zircon-type HfO$_4$Si, F replacing O adjacent to a Si vacancy, charge -3, Cs symmetry, atom: the defect's F, with 2 Hf and 1 O as neighbours; r²SCAN; single-atom (Einstein) wavenumber (stiffest axis, with all other atoms held) 494 cm-1; single-atom (Einstein) wavenumber (middle axis, with all other atoms held) 347 cm-1; single-atom (Einstein) wavenumber (softest axis, with all other atoms held) 188 cm-1
4H-SiC in P63mc, S on Si's site, on the quasi-cubic site of Si, net spin 0 μB at charge 0 and 1 μB at charge -1, in a metastable form at charge 0; HSE06; transition level above valence band (0/-1) 2.88 eV; transition level below conduction band (0/-1) 0.26 eV
a-Si$_3$N$_4$ with 4.3 NH$_2$/nm² and 4.3 NH/nm², tricarbonyl(trimethylenemethane)ruthenium adsorbed on a full inhibitor layer of 2,2,6,6-tetramethyl-3,5-heptanedione (enol) (bound by Hthd + NH2* → C11H19O2* + NH3; 1.7 per nm²), less one molecule per cell,, surface cell area 1.16 nm²; optB88-vdW//r2SCAN+rVV10 (remark: not checked against measurements; one patch of a glass that a learned potential made; the reference layer relaxed to a lower form; the slab has a lower form); molecular adsorption energy (negative if bound) -0.95 eV
InNZr$_2$ MAX phase, after r2SCAN structural relaxation; PBEsol + Boltzmann transport with a constant mean free path (remark: the same calculation in r2SCAN missed its lab check); ordinary weak-field Hall coefficient at 295 K (negative if electron-like) (field along a) -3.75 ×10⁻¹⁰ m³/C; ordinary weak-field Hall coefficient at 295 K (negative if electron-like) (field along c) -5.90 ×10⁻¹⁰ m³/C; ordinary weak-field Hall coefficient at 295 K (negative if electron-like) (averaged over directions) -4.47 ×10⁻¹⁰ m³/C
Ca-doped polar orthorhombic ZrO$_2$ (Pca2₁) with Ca on 3.12% of cation sites and charge-compensating vacancies on 1.56% of O sites, no applied stress, random alloy modelled by one Zr$_{31}$CaO$_{63}$ SQS, single-domain, axis convention: 1 the longest axis, 3 parallel to P on the fluorite-referenced branch; PBEsol (remark: not checked against measurements); elastic constant C11 350 GPa; elastic constant C22 362 GPa; elastic constant C33 359 GPa; elastic constant C23 124 GPa; elastic constant C13 113 GPa; elastic constant C12 143 GPa
amorphous oxide with a metal composition of In:Ga:Zn = 1:1:2, O atom (neighbours Zn at 1.94 Å (which has 4 O), Zn at 1.97 Å (4 O), Zn at 1.99 Å (4 O), In at 2.25 Å (6 O)), pristine, quenched model 3; LAK ΔSCF on r2SCAN geometries (remark: not checked against measurements; a learned potential made the glass); core-level O 1s binding-energy shift (relative to its element's mean in the defect-free film) -0.02 eV
gaseous SiCpH3⁺, doublet, cation of: (cyclopentadienyl)silane; ωB97X-D3(BJ); largest H-Si-H angle 114 degrees
Si, F at a substitutional site; r²SCAN; distance from the F atom to its nearest neighbour, Si (charge 0) 1.65 Å; displacement of the F atom from the lattice site (charge 0) 0.91 Å; distance from the F atom to its nearest neighbour, Si (charge -1) 1.70 Å; displacement of the F atom from the lattice site (charge -1) 1.21 Å
dissociative ionization of gaseous CHF$_2$CHF into C$_2$HF$_3$ + H⁺ + 2 e⁻ by electron impact, parent molecule: 1,2,2-trifluoroethyl radical; r2SCAN-D4//ωB97X-D3(BJ) (remark: not checked against measurements); thermochemical threshold energy at 0 K 15.57 eV
melt-quenched amorphous InGaZnO$_4$ (quench rate 3 K/ps), Ga atom (bonded to 4 O; 3.74 Å from the defect) at an O vacancy holding one H (charge +1; as H on metal; the missing O was bonded to 3 In; nearest metals In at 2.1 Å, In at 2.1 Å, In at 2.2 Å, Zn at 2.9 Å and Ga at 3.4 Å); r²SCAN (remark: not checked against measurements; a learned potential made the glass; without the cell's charged background, about 0.2 eV higher per unit of positive charge; with the core hole its sign may differ); initial-state Ga 1s binding-energy shift (relative to its element's mean in the defect-free film) 0.65 eV; initial-state Ga 1s binding-energy shift (relative to the same atom without the defect) 0.08 eV
Ce-doped m-HfO$_2$ (P21/c), 6.25 cat% Ce, 0% biaxial strain relative to the polar phase's (001) plane, lowest-energy orientation for this phase, one Hf$_{30}$Ce$_2$O$_{64}$ SQS cell; r²SCAN (remark: not checked against measurements); energy relative to the polar Pca21 film -37.1 meV per formula unit
bare m-HfO$_2$($\bar{1}$11) surface, ordered monolayer of the alcohol C12H26O (R-OH → RO* + H*, R = dodecyl, H* on a surface anion); optB88-vdW on rev-vdW-DF2 geometries (remark: not checked against measurements; a small difference, which magnifies errors; at one density or more, protons moved, so the layer isn't quite the equation's product); reaction energy per added molecule (on going from 2.29 to 4.58 per nm², negative if favourable) -2.6 eV